| Crystal | System | Method | Remark | ²H quadrupole coupling constant C_Q [MHz] | Quadrupolar asymmetry |
|---|---|---|---|---|---|
| InGaZnO4 (amorphous, quench rate = 3 K/ps) | H atom (neighbours Ga at 1.61 Å (which has 3 O), Zn at 1.72 Å (3 O); nearest O at 2.54 and 2.77 Å) at an O vacancy holding one H (charge +1; as H on metal; the missing O was bonded to 2 Ga and 1 Zn; nearest metals Ga at 1.7 Å, Zn at 1.8 Å, Ga at 2.1 Å, Zn at 3.6 Å and In at 3.6 Å) | HSE06 on r2SCAN geometries | such values missed their lab check, which had only other elements; a learned potential made the glass; includes a lasting rearrangement of the glass | 0.102 | 0.11 |